We ran DFT-PBEsol on rhombohedral Sn₂Si₃Ge₅ in R3m (+0.75% shear strain between [0001] and [1-100]) and found that its E_strain is 0.160 meV per atom and its shear stress is 0.284 GPa.

When Mg2Cd3Se5 in R-3m (+1.8% shear strain between [1-100] and [11-20]) is calculated with DFT-r2SCAN, the E_strain is 0.853 meV per atom and the shear stress is 0.689 GPa.

We ran OFR2 on tetragonal Sc₃Pd₂Ni in P4/mmm (-2% uniaxial strain along [110]) (remark: doubtful) and found that its E_strain is 2.286 meV per atom.

We ran DFT-PBEsol on orthorhombic CsRbSbF₅ in Amm2 (+1.6% biaxial strain in the (100) plane, other dimensions held) and found that its E_strain is 1.117 meV per atom and its average in-plane stress (σ_xx + σ_yy)/2 (tensile > 0) is 0.521 GPa.

When tetragonal Cs₂MgI₂Cl₂ in I4/mmm (-1.5% uniaxial strain along [100]) is calculated with r2SCAN+D3(BJ)-ATM, the E_strain is 0.571 meV per atom and the uniaxial tensile stress (negative in compression) is -0.337 GPa.

When zinc-blende GaSb (+3% biaxial strain in the (110) plane) is calculated with PET-OMat-S+D3(BJ) (machine-learned potential), the E_strain is 17.05 meV per atom and the average in-plane stress (σ_xx + σ_yy)/2 (tensile > 0) is 3.003 GPa.

We ran rigid-ion Morse (force field) on monoclinic MgSiO₃ in C2/m (+0.8% biaxial strain in the (001) plane) and found that its E_strain is 1.216 meV per atom and its average in-plane stress (σ_xx + σ_yy)/2 (tensile > 0) is 2.361 GPa.

We ran PBEsol+D3(BJ) on Li2O in Fm-3m (+4.5% uniaxial strain along [001], other dimensions held) and found that its E_strain is 10.32 meV per atom and its uniaxial tensile stress (negative in compression) is 9.162 GPa.